DFT results

formula	space group	theory	result
PtCuGa	#156	DFT (r2SCAN)	optical reflectivity R at 450 nm 51 %; optical reflectivity R at 550 nm 52 %; optical reflectivity R at 633 nm 62 %; optical reflectivity R at 650 nm 63 %
CaCe2RhPt2Pb3	Amm2	DFT (r2SCAN)	mean Bader effective charge QB of Ca 1.39 e; mean Bader effective charge QB of Ce 1.51 e; mean Bader effective charge QB of Rh -0.85 e; mean Bader effective charge QB of Pt -1.48 e; mean Bader effective charge QB of Pb -0.20 e
Mg2AuSn	#123	DFT (r2SCAN)	L* 90; color coordinate a* 7; CIE b* 2; CIELAB chroma C* 8
BaTiNb2O8	#12	DFT (r2SCAN)	electric field gradient Vzz at Ba -14.6 ×10²¹ V/m²; EFG asymmetry parameter η at the Ba site 0.57; Ba NQCC (absolute value) 83.4 MHz; highest nuclear quadrupole resonance frequency of barium 43.9 MHz; electric field gradient Vzz at Ti -3.40 ×10²¹ V/m²; EFG asymmetry parameter η at the Ti site 0.09
C2H12CuN8O8	#15	hybrid DFT (HSE06)	size of the largest magnetic moment inside any copper atomic sphere 0.71 μB
C3H2KN5O5	#14	hybrid DFT (HSE06)	theoretical smallest direct band-gap energy Eg,dir 3.07 eV; theoretical E_gap with SO coupling 3.07 eV
CsTiSe3	P-1	r2SCAN+rVV10	hole effective mass mh* at 15° to the [101] axis 0.59 m_e; hole effective mass at 10° from the b axis 1.6 m_e; hole effective mass mh* at 20° to the [11−1] axis 6.8 m_e
HfNiRuZn	#47	DFT (r2SCAN)	single-crystal elastic constant C11 257 GPa; single-crystal elastic constant C12 176 GPa; single-crystal elastic constant C13 150 GPa; single-crystal elastic constant C22 258 GPa; single-crystal elastic constant C23 122 GPa; single-crystal elastic constant C33 263 GPa
BaScBi	I4/mmm	r2SCAN+rVV10	Sc NQCC (absolute value) 15.6 MHz; highest nuclear quadrupole resonance frequency of scandium 3.18 MHz; electric field gradient Vzz at Bi 1.34 ×10²¹ V/m²; EFG asymmetry parameter η at the Bi site 0.00; Bi NQCC (absolute value) 13.7 MHz; highest nuclear quadrupole resonance frequency of bismuth 2.29 MHz
LaCu4Ga6	#187	DFT (r2SCAN)	absorption cross section per unit volume of a small sphere in water from 400 to 700 nm 11 μm²/μm³; absorption cross section per unit volume of a small sphere in water from 700 to 1350 nm 3.0 μm²/μm³
U2Ti3Si4	#14	DFT (r2SCAN)	enthalpy of formation -0.65 eV/atom
YPdSn	#189	DFT (r2SCAN)	bulk elastic modulus 103 GPa
Cs3U2O7	#63	hybrid DFT (HSE06)	size of the largest magnetic moment inside any uranium atomic sphere 0.83 μB
YZrZn17	#160	DFT (r2SCAN)	bulk elastic modulus 103 GPa
SrAu2Al4	#62	DFT (r2SCAN)	free-carrier plasma frequency 3.62 eV; r.m.s. Fermi speed 5.83 ×10⁵ m/s; ρ0λ product 24.1 ×10⁻¹⁶ Ω m²; ħω_p,min 1.95 eV; largest principal value of ωp 5.38 eV; best-axis ρλ 11.5 ×10⁻¹⁶ Ω m²
Cs6Au2ICl2	#12	hybrid DFT (HSE06)	theoretical band gap Eg 0.00 eV